## Lu3InO6 (space group R-3)
PBEsol results
formation energy per atom: -3.13 eV/atom

## IrNi6Cu (space group P4/mmm), Pt substituting for Ni (next to 4 Ir and 8 Ni), 1 in 24
PBEsol+DMFT results
largest long-lived d-shell local moment in the paramagnetic state: 0.350 μ_B
max. d-shell μ_inst: 1.051 μ_B

## trigonal Ge7Si2Sn3 (space group P3m1)
AM05 results
remark: doubtful
density of electronic states g(E) within roughly 0.4 eV on either side of the Fermi level: 0.193 states/eV per atom

## rhombohedral Ba2BiCaO6 (space group R-3)
r²SCAN results
a-axis lattice constant: 6.152 angstrom
c-axis lattice parameter: 14.79 angstrom